Calculated properties

interstitial O solute atom at the Σ27 asymmetric grain boundary of bcc Mo, (1 -4 1)/(-11 -4 5), 35.4°, position 83 in the MLIP stability order of 87 sites (most stable = 1), coverage of 0.79 solute atoms per nm²
functional: r2SCAN + Landauer transport
remark: this method missed its lab check on pure metals' clean boundaries; it moved off that site as it relaxed
increase in resistance-area product over the clean boundary: 0.043 fΩ m²
resistance–area product (RA): 0.988 fΩ m²
mean probability of electron backscattering into the (1 -4 1) grain for incidence from that grain: 55.0 %
mean probability of electron backscattering into the (-11 -4 5) grain for incidence from that grain: 54.3 %
Landauer conductance per unit area: 0.5531 ×10¹⁵ S/m²

fragmentation of adsorbed SiClOH into OH and SiCl adspecies on Si-terminated Mo₅Si₃(110)
functional: optB88-vdW//rev-vdW-DF2
remark: not checked against measurements
energy of reaction with all species adsorbed separately: 0.21 eV

gaseous SiCl2(OCH2CF3), name: dichloro(2,2,2-trifluoroethoxo)silicon
functional: ωB97M-V//ωB97X-D3(BJ)
remark: not checked against measurements
adiabatic electron affinity: 3.09 eV

GaMe3 adsorbed on amorphous Al2O3 with 7.2 OH per nm², molecular adsorption, coverage 0.90 nm⁻²
functional: RPA+rSE@PBEsol//r2SCAN+rVV10
remark: not checked against measurements; one small patch, and a learned potential made the glass; the surface is metastable, as it has a lower form; a bond of the surface opens
adsorbate binding energy E_b (more negative = stronger binding): -1.29 eV

one Si atom filling a monovacancy 3.1 Å beneath the W(100) surface
functional: r2SCAN+rVV10 on rescaled rev-vdW-DF2 geometries
remark: the same calculation in rev-vdW-DF2 missed its lab check on pure metals
formation energy of substitutional Si on the W site (referenced to the elemental solids): 0.41 eV
impurity segregation energy, E(this site) − E(same site type 4.6 Å deep): -0.50 eV

3C-SiC in F-43m, Cd atom occupying a Si lattice site, charge state -2, free-carrier scattering neglected
functional: PBEsol (partly with r2SCAN force constants) + T-matrix and Boltzmann transport
remark: the same calculation in r2SCAN missed its lab check on dopants that give free carriers; the defect's scattering is probably a little low; may not be converged in the phonon mesh; rough, as it's largely extrapolated to long waves; from a small supercell, whose images affect the defect strongly
300 K lattice thermal conductivity at a defect density of 1E21 cm-3: 62.2 W/m-K

(Mg, Ta)-codoped w-AlN with Mg on 25% and Ta on 12.5% of cation sites, (0001) film, ε_xx = ε_yy = -3%, single SQS cell (Al₃₀Mg₁₂Ta₆N₄₈)
functional: r²SCAN
remark: the same calculation in HSE06 missed its lab check
calculated energy band gap (counting any defect levels): 1.71 eV

the gas-phase dissociative ionization e⁻ + TeOF2 → TeOF⁺ + F + 2 e⁻
functional: B2GP-PLYP-D3(BJ)//ωB97X-D3(BJ)
remark: not checked against measurements
thermodynamic energy threshold E_thr at 0 K: 13.34 eV

gaseous PdF4, name: palladium tetrafluoride
functional: ωB97M-V//ωB97X-D3(BJ)
remark: not checked against measurements
vertical electron affinity: 5.80 eV
adiabatic electron affinity: 6.29 eV
vertical detachment energy of the anion: 6.53 eV

Ir_5/IrO₂(110) (clean surface), without surface reaction
functional: r2SCAN+rVV10
remark: this method missed its lab check; the thin slab distorts
energy of the heaped or upright form less the flat-lying form: -0.98 eV

a-SiO₂ (4.1 OH/nm²), reaction [C4H9O3P]H* + Hf(NMe2)4 → [C4H9O3P]Hf(NMe2)3* + HNMe2 (Hf(NMe2)4 = tetrakis(dimethylamido)hafnium) at a full inhibitor layer of butylphosphonic acid (bound by BuPO3H2 + OH* → PC4H10O3* + H2O; 3.4 per nm²), lateral cell area: 1.45 nm²
functional: r2SCAN+rVV10
remark: not checked against measurements; one patch of a glass that a learned potential made; the slab has a lower form; the top may be a constrained point on the way into the layer
transition-state energy referenced to the reactants at infinite separation: -0.57 eV

amorphous oxide with a metal composition of In:Ga:Zn = 1:3:6, O atom (neighbours Zn at 1.90 Å (which has 3 O), Zn at 1.96 Å (4 O), Zn at 1.97 Å (4 O), Zn at 2.00 Å (4 O); 2.68 Å from the defect) at an O vacancy (charge +2; the missing O was bonded to 1 In and 2 Zn; nearest metals In at 2.1 Å, Zn at 2.3 Å, Zn at 3.0 Å, Ga at 3.3 Å and Zn at 3.4 Å)
functional: HSE06 on r2SCAN geometries
remark: such values missed their lab check; a learned potential made the glass; the sign means little, as η is near 1
¹⁷O quadrupole coupling constant (C_Q): 2.06 MHz
EFG asymmetry parameter η: 0.99

wurtzite AlN with Sc on 27.1% of the cation sites, (0001) film at -1% biaxial strain, one quasi-random Al35Sc13N48 cell
functional: GGA-PBEsol
remark: the same calculation in r2SCAN+rVV10 missed its lab check
thickness coupling coefficient kt²: 13.3 %

InGaZnO₄ (amorphous, low density, 5.24 g/cm³), Ga atom (bonded to 4 O; 2.65 Å from the defect) at an O vacancy (charge +2; the missing O was bonded to 2 Ga and 1 Zn; nearest metals Zn at 1.7 Å, Ga at 2.6 Å, Ga at 2.8 Å, Ga at 3.6 Å and Ga at 3.7 Å)
functional: HSE06 on r2SCAN geometries
remark: such values missed their lab check; a learned potential made the glass; includes a lasting rearrangement of the glass
⁷¹Ga NMR quadrupolar coupling parameter C_Q: 25.5 MHz

NbBr₂(ads) → NbBr(ads) + Br(ads) on Si-terminated NbSi₂(10-12)
functional: r2SCAN+rVV10//rev-vdW-DF2
remark: this method puts whole depositions too far uphill; the surface itself rearranges
energy of reaction with all species adsorbed separately: -0.15 eV

Mo atom inserted into amorphous Al₂O₃, q = +3, cell-to-cell mean
functional: r²SCAN
remark: a learned potential made the glass
Bader charge of Mo at the transition state of migration: 1.82 e
total magnetic moment at the transition state of migration: 3 μB
d_min(Mo–X), X = any atom, migration saddle point: 1.96 Å
E_strain(TS) of the amorphous host, migration: 6.80 eV

the reaction cyclo[CCH2CH2CHCCH2CH2CH]* → cyclo[CCH2CH2CHCCHCH2CH]* + H* on Ir(111)
functional: harmonic transition-state theory on rev-vdW-DF2
remark: this method missed its lab check on barriers
log₁₀ of the forward rate constant k_f (s⁻¹) at 200 °C: 10.5
log₁₀ of the forward rate constant k_f (s⁻¹) at 300 °C: 11.0
log₁₀ of the forward rate constant k_f (s⁻¹) at 400 °C: 11.3
log10 of the reverse rate coefficient in s⁻¹ per surface site at 300 °C, for unit coverages of the reacting species: 6.6

bare Ru(0001) slab, bis(ethylcyclopentadienyl)ruthenium adsorbed on a full inhibitor layer of methanesulfonic acid (bound by MeSO3H → CH3SO3* + ½ H2; 5.7 per nm²), lateral cell area: 1.57 nm²
functional: transition-state theory on r2SCAN+rVV10
remark: not checked against measurements; the reference layer relaxed to a lower form; with estimated vibrations
Arrhenius E_des for intact molecular desorption at 250 °C: 0.73 eV
log10 of the prefactor of molecular desorption in s⁻¹ at 250 °C: 18.2
log10(k_des/s⁻¹) for molecular desorption at 150 °C: 9.6
log10(k_des/s⁻¹) for molecular desorption at 250 °C: 11.2
log10(k_des/s⁻¹) for molecular desorption at 350 °C: 12.4

oxygen vacancy in TiN(001)/a-ZrO₂/TiN(001) stack with 5.2 extra O atoms per nm², distance to the outermost electrode plane 2.0 Å, interface 2, neighbours: 1 Ti, 2 Zr, sheet density 8.6×10¹³ cm⁻²
functional: HSE
remark: one site in one model; the defect moves or rebonds away from this site; includes another atom's leaving its site; includes a wider rearrangement of the stack; not checked against measurements
defect formation energy for electrons exchanged with the electrode Fermi level, with respect to O₂ molecules: 1.31 eV
energy to scavenge this O into the electrode by exchange with an inner N, which moves towards or into the interface (ΔE < 0 favourable): 1.14 eV
O scavenging energy, site to pre-existing electrode N vacancy (negative if favorable): -3.03 eV
energy change on moving this site's O atom to the closer interface (negative if energetically favorable): 0.08 eV

gaseous FeCpH(CO)⁻, doublet, anion of: carbonyl(cyclopentadienyl)hydridoiron
functional: ωB97X-D3(BJ)
Hirshfeld spin on the terminal H bound directly to the central Fe: -0.01
Hirshfeld spin population of the CO ligand: -0.14

β-Si₃N₄ (0001) surface with NH₂ and NH densities of 6.0 and 6.0 nm⁻², respectively, reaction N-H* + Si2H6 → N-SiH3* + SiH4 (first ligand exchange), 1.50 nm² slab cell
functional: r2SCAN+rVV10
bond distance of the new Si-N bond in the product state: 1.71 Å

tetragonal P4mm PbTiO₃(001) ferroelectric capacitor with Rh(001) electrodes under short-circuit boundary conditions, 17 cation planes thick, ending in TiO2, fcc Rh strained to fit the film, abrupt single-domain model, at the interface that the polarization points away from
functional: r2SCAN+rVV10
remark: not checked against measurements
number of contacts per unit area between film O and electrode Rh atoms: 13.3 per nm²
shortest O(film)–Rh(electrode) distance: 2.03 Å
mean contact distance between the film's oxygen and the electrode's rhodium atoms: 2.03 Å
number of contacts per unit area between film Ti and electrode Rh atoms: 26.6 per nm²
shortest Ti(film)–Rh(electrode) distance: 2.99 Å
mean contact distance between the film's titanium and the electrode's rhodium atoms: 2.99 Å

two layers of pseudomorphic Ru on Pt(111)
functional: r2SCAN+rVV10
remark: the added element's arrangement is assumed
workfunction: 4.74 eV

aqueous cleavage of the Si-O bond of SiH2(SiH3)-OH (a cluster model of silicon) by HF with H3O⁺, microsolvated by 3 additional H2O, c(preassociated etchant) = 1 mol/L, associative path
functional: ωB97M-V/SMD//B3LYP-D4
remark: this method missed its lab check
complexation free energy at 25 °C (reactant complex minus separated reactants): 26.8 kJ/mol
ΔG‡(TS1) relative to separated reactants (Si–F formation + 2 H transfers, 25 °C): 45.8 kJ/mol
free energy of the adduct intermediate relative to the isolated reactants at 25 °C: 10.5 kJ/mol
Gibbs free energy change from the separated reactants to the product complex at 25 °C: -0.4 kJ/mol

HfO₂ (polar orthorhombic, Pca2_1) co-doped with Gd on 6.25% and Ce on 3.12% of cation sites, with charge-compensating vacancies on 1.56% of the O sublattice, zero stress, single Hf₂₉Gd₂CeO₆₃ SQS, homogeneous polarization switching via Pbcm, O ions crossing the cation planes
functional: r2SCAN+rVV10
remark: 4f levels left out
volume per cation site at the transition state: 33.20 Å³
calculated energy band gap (at the transition state): 1.97 eV

gas-phase dissociation SnMe3⁻ → SnMe2 + CH3⁻
functional: ωB97M-V//ωB97X-D3(BJ)
remark: not checked against measurements
energy of dissociation at 0 K: 3.17 eV

an O vacancy near the interface of amorphous Al2O3 on amorphous In3GaZn2O8, 5.4 Å into the amorphous In3GaZn2O8 from interface 1, at a site bonded to 3 In + 1 Zn, Fermi level at the VBM of amorphous In3GaZn2O8, against O2 molecules
functional: r²SCAN
remark: one site in one model; a nearby site is lower; a lower state of another sort isn't counted; a lower structure may be missing; not checked against measurements
formation energy of the +2 charge state: 0.67 eV

an adatom of Si on free-standing monolayer h-BN
functional: HSE
remark: such values missed their lab check
(+2/+1) thermodynamic transition level above the valence band edge: -1.08 eV
absolute (+2/+1) transition level (vacuum level = 0): -7.65 eV
(+1/0) thermodynamic transition level above the valence band edge: 1.30 eV
absolute (+1/0) transition level (vacuum level = 0): -5.27 eV
acceptor ionization energy (0/−1): 4.78 eV
absolute (0/-1) transition level (vacuum level = 0): -1.78 eV

Ga-substituted wurtzite Al₀.₇₅Sc₀.₂₅N (8.33% cation-site substitution), (0001) film, +3% biaxial strain, one Al₃₂Sc₁₂Ga₄N₄₈ SQS, single-domain
functional: r2SCAN+rVV10
remark: not checked against measurements
second-order elastic constant C11: 295 GPa
second-order elastic constant C12: 122 GPa
second-order elastic constant C13: 123 GPa
second-order elastic constant C33: 185 GPa
second-order elastic constant C44: 120 GPa

the gas-phase ion-pair formation e⁻ + AlCl2(NH3) → AlCl(NH3)⁺ + Cl⁻ + e⁻
functional: B2GP-PLYP-D3(BJ)//ωB97X-D3(BJ)
remark: not checked against measurements
thermodynamic energy threshold E_thr at 0 K: 7.35 eV

the gas-phase dissociation HfCl3(OSiMe3)⁺ → HfCl3 + OSiMe3⁺ (rearranged)
functional: ωB97M-V//ωB97X-D3(BJ)
remark: not checked against measurements
energy of dissociation at 0 K: 2.55 eV

addition reaction RuOF₄ + HCl → Ru(OH)ClF₄ in the gas phase
functional: r2SCAN-D4//ωB97X-D3(BJ)
remark: not checked against measurements; spin-contaminated
enthalpy change of the reaction at 298 K: 18.6 kJ/mol